DFT results

trigonal Cd2AsBr [No. 156] by MACE-MPA-0 (machine-learned potential) -> cell volume per atom 33.2 A^3/atom